r2SCAN+rVV10//rev-vdW-DF2 run on the reaction Ir(C2H4)2Cp(g) + 5/4 CH3OH(g) → Ir(s) + 9/2 C2H4(g) + 5/4 CO(g) (remark: this method missed its lab check, putting depositions too far uphill) finished: electronic reaction energy ΔEr = 2.07 eV, free energy of reaction, ΔGr, at 200 °C and a partial pressure of 1 bar for each gas = -0.92 eV, free energy of reaction, ΔGr, at 300 °C and a partial pressure of 1 bar for each gas = -1.48 eV, free energy of reaction, ΔGr, at 400 °C and a partial pressure of 1 bar for each gas = -2.03 eV
RPBE//rev-vdW-DF2 run on reaction Rh(acac)(CO)2(g) + 27/2 O3(g) → Rh(s) + 7 CO2(g) + 27/2 O2(g) + 7/2 H2O(g), acac: acetylacetonate (remark: this method missed its lab check, putting depositions too far uphill) finished: electronic reaction energy ΔEr = -48.12 eV, free energy of reaction, ΔGr, at 200 °C and a partial pressure of 1 bar for each gas = -54.23 eV, free energy of reaction, ΔGr, at 300 °C and a partial pressure of 1 bar for each gas = -55.54 eV, free energy of reaction, ΔGr, at 400 °C and a partial pressure of 1 bar for each gas = -56.83 eV
optB88-vdW//rev-vdW-DF2 run on the reaction Ru(EtCp)(dmpd)(g) + 19 O2(g) → Ru(s) + 14 CO2(g) + 10 H2O(g), dmpd: 2,4-dimethylpentadienyl (remark: this method missed its lab check, putting depositions too far uphill) finished: electronic reaction energy ΔEr = -78.51 eV, free energy of reaction, ΔGr, at 200 °C and a partial pressure of 1 bar for each gas = -80.48 eV, free energy of reaction, ΔGr, at 300 °C and a partial pressure of 1 bar for each gas = -80.98 eV, free energy of reaction, ΔGr, at 400 °C and a partial pressure of 1 bar for each gas = -81.50 eV
rev-vdW-DF2 run on reaction Ir(CH2CHCHCH2)Cp(g) → Ir(s) + 25/4 C(s) + 11/4 CH4(g) (remark: this method missed its lab check, putting depositions too far uphill) finished: electronic reaction energy ΔEr = -5.25 eV, free energy of reaction, ΔGr, at 200 °C and a partial pressure of 1 bar for each gas = -6.23 eV, free energy of reaction, ΔGr, at 300 °C and a partial pressure of 1 bar for each gas = -6.42 eV, free energy of reaction, ΔGr, at 400 °C and a partial pressure of 1 bar for each gas = -6.59 eV
rev-vdW-DF2 run on the reaction Ru(Me-amd)2(CO)2(g) + 3 [Al(N(CH3)2)3]2(g) → RuAl6(s) + 2 CH3CHNCH3(g) + 9 HN(CH3)2(g) + 9 CH3NCH2(g) + CH2NH(g) + HCN(g) + 2 CO(g), Me-amd: N,N'-dimethylacetamidinate (remark: this method missed its lab check, putting depositions too far uphill) finished: electronic reaction energy ΔEr = 23.51 eV, free energy of reaction, ΔGr, at 200 °C and a partial pressure of 1 bar for each gas = 6.11 eV, free energy of reaction, ΔGr, at 300 °C and a partial pressure of 1 bar for each gas = 2.80 eV, free energy of reaction, ΔGr, at 400 °C and a partial pressure of 1 bar for each gas = -0.48 eV
optB88-vdW//rev-vdW-DF2 run on reaction Mo((CH3)3CN)2(N(CH3)2)2(g) + 12 HCOOH(g) → Mo(s) + 24 CO(g) + 27 H2(g) + 2 N2(g) (remark: this method missed its lab check, putting depositions too far uphill) finished: electronic reaction energy ΔEr = 33.26 eV, free energy of reaction, ΔGr, at 200 °C and a partial pressure of 1 bar for each gas = 0.55 eV, free energy of reaction, ΔGr, at 300 °C and a partial pressure of 1 bar for each gas = -4.85 eV, free energy of reaction, ΔGr, at 400 °C and a partial pressure of 1 bar for each gas = -10.29 eV
rev-vdW-DF2 run on reaction 5/2 [AlCl3]2(g) + TiF4(g) + 13/2 H2(g) → Al3Ti(s) + 2 AlClF2(g) + 13 HCl(g) (remark: this method missed its lab check, putting depositions too far uphill) finished: electronic reaction energy ΔEr = 15.28 eV, free energy of reaction, ΔGr, at 200 °C and a partial pressure of 1 bar for each gas = 11.56 eV, free energy of reaction, ΔGr, at 300 °C and a partial pressure of 1 bar for each gas = 10.80 eV, free energy of reaction, ΔGr, at 400 °C and a partial pressure of 1 bar for each gas = 10.05 eV
optB88-vdW//rev-vdW-DF2 run on reaction 10/3 NbSi2(s) + NbCp(CO)4(g) → 2 SiO2(s) + 13/3 NbC(s) + 14/3 SiC(s) + 5/2 H2(g) (remark: this method missed its lab check, putting depositions too far uphill) finished: electronic reaction energy ΔEr = -15.47 eV, free energy of reaction, ΔGr, at 200 °C and a partial pressure of 1 bar for each gas = -15.78 eV, free energy of reaction, ΔGr, at 300 °C and a partial pressure of 1 bar for each gas = -15.72 eV, free energy of reaction, ΔGr, at 400 °C and a partial pressure of 1 bar for each gas = -15.66 eV